{"compound": "MnFeCoPt intermetallic", "space_group": "No. 119", "system": "on the lattice of MnFeCoNi", "method": "PBEsol+DMFT", "largest long-lived d-shell local moment in the paramagnetic state [μB]": 1.264, "max. instantaneous d moment [μB]": 2.356, "mass enhancement factor": 2.202}
{"compound": "Mg₃Y₃RhAgZn", "space_group": "No. 174", "method": "PBEsol+DMFT", "largest long-lived d-shell local moment in the paramagnetic state [μB]": 0.000, "max. instantaneous d moment [μB]": 1.147, "mass enhancement factor": 1.005}
{"compound": "YRhC (yttrium rhodium carbide)", "space_group": "No. 131", "method": "PBEsol+DMFT", "largest long-lived d-shell local moment in the paramagnetic state [μB]": 0.030, "max. instantaneous d moment [μB]": 1.267, "mass enhancement factor": 1.069}
{"compound": "FeMo", "space_group": "Pm-3m", "method": "PBEsol+DMFT", "largest long-lived d-shell local moment in the paramagnetic state [μB]": 1.561, "max. instantaneous d moment [μB]": 2.168}
{"compound": "Fe₄PtPd₃ intermetallic", "space_group": "No. 12", "method": "PBEsol+DMFT", "largest long-lived d-shell local moment in the paramagnetic state [μB]": 2.698, "max. instantaneous d moment [μB]": 2.870}
{"compound": "YNi₃B₂ (yttrium nickel boride)", "space_group": "No. 191", "method": "PBEsol+DMFT", "largest long-lived d-shell local moment in the paramagnetic state [μB]": 0.075, "max. instantaneous d moment [μB]": 1.057, "mass enhancement factor": 1.189}
{"compound": "CoNiInSb (cobalt nickel indium antimonide)", "space_group": "No. 51", "system": "+3% biaxial strain in the (100) plane", "method": "PBEsol+DMFT", "largest long-lived d-shell local moment in the paramagnetic state [μB]": 0.590, "max. instantaneous d moment [μB]": 1.478, "mass enhancement factor": 1.992}
{"compound": "Mn₃AlB₄ (manganese aluminum boride)", "space_group": "No. 47", "system": "-2% biaxial strain in the (001) plane", "method": "PBEsol+DMFT", "largest long-lived d-shell local moment in the paramagnetic state [μB]": 1.278, "max. instantaneous d moment [μB]": 2.154}
{"compound": "Ta₆PdPt intermetallic", "space_group": "No. 200", "system": "+0.8% uniaxial strain along [111]", "method": "PBEsol+DMFT", "largest long-lived d-shell local moment in the paramagnetic state [μB]": 0.011, "max. instantaneous d moment [μB]": 0.888, "mass enhancement factor": 1.004}
{"compound": "Ti₂Hf₂O₇ (titanium hafnium oxide)", "space_group": "No. 12", "method": "PBEsol+DMFT", "largest long-lived d-shell local moment in the paramagnetic state [μB]": 0.970, "max. instantaneous d moment [μB]": 1.312}
{"compound": "MoAl₅ intermetallic", "space_group": "No. 167", "method": "PBEsol+DMFT", "largest long-lived d-shell local moment in the paramagnetic state [μB]": 0.085, "max. instantaneous d moment [μB]": 1.727, "mass enhancement factor": 1.050}
{"compound": "Ni₃O₈ (nickel oxide)", "space_group": "No. 148", "method": "PBEsol+DMFT", "largest long-lived d-shell local moment in the paramagnetic state [μB]": 1.265, "max. instantaneous d moment [μB]": 1.612, "mass enhancement factor": 5.618}
{"compound": "Co₃Ni₃Sn₂ intermetallic", "space_group": "No. 160", "method": "PBEsol+DMFT", "largest long-lived d-shell local moment in the paramagnetic state [μB]": 1.759, "max. instantaneous d moment [μB]": 1.919, "mass enhancement factor": 1.991}
{"compound": "SrPdAs", "space_group": "P-6m2", "method": "PBEsol+DMFT", "largest long-lived d-shell local moment in the paramagnetic state [μB]": 0.023, "max. instantaneous d moment [μB]": 0.651, "mass enhancement factor": 1.015}
{"compound": "RuPd4NiSi3", "space_group": "Amm2", "method": "PBEsol+DMFT", "largest long-lived d-shell local moment in the paramagnetic state [μB]": 0.211, "max. instantaneous d moment [μB]": 1.448, "mass enhancement factor": 1.143}
{"compound": "LuScNi₂Ga₄ intermetallic", "space_group": "No. 38", "method": "PBEsol+DMFT", "largest long-lived d-shell local moment in the paramagnetic state [μB]": 0.026, "max. instantaneous d moment [μB]": 1.004, "mass enhancement factor": 1.067}
{"compound": "CaFeSb₂O₆", "space_group": "No. 146", "system": "on the lattice of CaFeBi2O6", "method": "PBEsol+DMFT", "largest long-lived d-shell local moment in the paramagnetic state [μB]": 3.877, "max. instantaneous d moment [μB]": 3.896}
{"compound": "delta-Ni₂Al₃", "method": "PBEsol+DMFT", "largest long-lived d-shell local moment in the paramagnetic state [μB]": 0.034, "max. instantaneous d moment [μB]": 0.939, "mass enhancement factor": 1.099}
{"compound": "CrP2Se6", "space_group": "R3", "system": "+3% biaxial strain in the (0001) plane, other dimensions held", "method": "PBEsol+DMFT", "largest long-lived d-shell local moment in the paramagnetic state [μB]": 2.818, "max. instantaneous d moment [μB]": 3.171}
{"compound": "TiIrCuAl₅ intermetallic", "space_group": "No. 156", "method": "PBEsol+DMFT", "largest long-lived d-shell local moment in the paramagnetic state [μB]": 0.215, "max. instantaneous d moment [μB]": 1.690, "mass enhancement factor": 1.119}
{"compound": "TaMoAuAl₅ intermetallic", "space_group": "No. 25", "system": "-0.5% biaxial strain in the (100) plane", "method": "PBEsol+DMFT", "largest long-lived d-shell local moment in the paramagnetic state [μB]": 0.098, "max. instantaneous d moment [μB]": 1.699, "mass enhancement factor": 1.040}
{"compound": "Ru₂Ge (ruthenium germanide)", "space_group": "No. 194", "method": "PBEsol+DMFT", "largest long-lived d-shell local moment in the paramagnetic state [μB]": 0.507, "max. instantaneous d moment [μB]": 1.608, "mass enhancement factor": 1.457}
{"compound": "VCo₂Sn intermetallic", "space_group": "No. 225", "method": "PBEsol+DMFT", "largest long-lived d-shell local moment in the paramagnetic state [μB]": 0.656, "max. instantaneous d moment [μB]": 1.970, "mass enhancement factor": 2.105}
{"compound": "FeCo₄Pt₈ intermetallic", "space_group": "No. 12", "system": "at 8 GPa", "method": "PBEsol+DMFT", "largest long-lived d-shell local moment in the paramagnetic state [μB]": 2.631, "max. instantaneous d moment [μB]": 2.848}
{"compound": "Hf₈Ni₄As₃P", "space_group": "No. 8", "system": "+0.75% biaxial strain in the (001) plane", "method": "PBEsol+DMFT", "largest long-lived d-shell local moment in the paramagnetic state [μB]": 0.060, "max. instantaneous d moment [μB]": 1.052, "mass enhancement factor": 1.081}
{"compound": "Ti₂PdAg intermetallic", "space_group": "No. 225", "method": "PBEsol+DMFT", "largest long-lived d-shell local moment in the paramagnetic state [μB]": 0.557, "max. instantaneous d moment [μB]": 1.750, "mass enhancement factor": 1.473}
{"compound": "CuClI", "space_group": "No. 2", "system": "P-1 order with 62% unlike pairs", "method": "PBEsol+DMFT", "largest long-lived d-shell local moment in the paramagnetic state [μB]": 0.012, "max. instantaneous d moment [μB]": 0.311, "mass enhancement factor": 1.001}
{"compound": "Cr₄Al₂SiC", "space_group": "No. 187", "system": "at 6 GPa", "method": "PBEsol+DMFT", "largest long-lived d-shell local moment in the paramagnetic state [μB]": 0.963, "max. instantaneous d moment [μB]": 2.220, "mass enhancement factor": 1.716}
{"compound": "FePd₆Ni₂ intermetallic", "space_group": "No. 69", "system": "-1.2% biaxial strain in the (001) plane", "method": "PBEsol+DMFT", "largest long-lived d-shell local moment in the paramagnetic state [μB]": 2.974, "max. instantaneous d moment [μB]": 3.093}
{"compound": "IrNi₅ intermetallic", "space_group": "No. 65", "method": "PBEsol+DMFT", "largest long-lived d-shell local moment in the paramagnetic state [μB]": 0.218, "max. instantaneous d moment [μB]": 1.055, "mass enhancement factor": 1.663}
{"compound": "MnCdAl₂ intermetallic", "space_group": "No. 139", "system": "on the lattice of MnGaAl2", "method": "PBEsol+DMFT", "largest long-lived d-shell local moment in the paramagnetic state [μB]": 1.503, "max. instantaneous d moment [μB]": 2.311}
{"compound": "MoSn₂S₂Se₄", "space_group": "No. 12", "method": "PBEsol+DMFT", "largest long-lived d-shell local moment in the paramagnetic state [μB]": 1.340, "max. instantaneous d moment [μB]": 2.151}